Computed values

intermetallic YMgTl (P-62m) was studied in r2SCAN + SOC (remark: The undoped crystal's own electrons and holes change the coefficient by 10 μV/K or more up to 10²⁰ per cm³ at 300 K, up to 10²⁰ at 600 K and up to 10²¹ at 900 K, and the second set's often at heavier doping and lower temperature too. Those values, of which some even have their sign reversed, hang on the overlap, and on giving electrons and holes the same relaxation time. r2SCAN can close a real gap. HSE06 gives these bands no gap), where its ratio of electrical conductivity to relaxation time at room temperature without doping equals 28 ×10¹⁸ per Ω m s, its ratio of electrical conductivity to relaxation time at 600 K without doping equals 31 ×10¹⁸ per Ω m s and its ratio of electrical conductivity to relaxation time at 900 K without doping equals 36 ×10¹⁸ per Ω m s.